r²SCAN + SOC run on calcium zirconium titanium oxide (CaZrTi2O7) (space group C2/c) finished: spin-splitting energy ΔE (VB) = 0.00 meV, valence-band linear Rashba/Dresselhaus spin-splitting coefficient = 0.00 eV Å, energy separation of the spin-split conduction bands = 0.00 meV, conduction band spin splitting parameter α_c = 0.00 eV Å
DFT-r2SCAN run on CrNdOSe2 (space group C2/m) finished: Nd 5d orbital occupancy per atom = 1.4, centre of gravity of the occupied Nd 5d states with respect to the Fermi energy = -4.13 eV, Cr 3d orbital occupancy per atom = 4.5, centre of gravity of the occupied Cr 3d states with respect to the Fermi energy = -2.78 eV, O 2p orbital occupancy per atom = 4.9, centre of gravity of the occupied O 2p states with respect to the Fermi energy = -4.51 eV
r²SCAN+rVV10 run on yttrium plutonium bromide (YPuBr6) (space group C2) finished: E_f = -2.01 eV/atom
r²SCAN+U run on Ni2Sc2O7 (space group Fd-3m) finished: Ni 3d orbital occupancy per atom = 7.9, normalized first moment of the occupied Ni 3d projected density of states about the VBM = -3.61 eV, Sc 3d orbital occupancy per atom = 1.1, normalized first moment of the occupied Sc 3d projected density of states about the VBM = -2.97 eV, O 2p orbital occupancy per atom = 4.9, normalized first moment of the occupied O 2p projected density of states about the VBM = -2.79 eV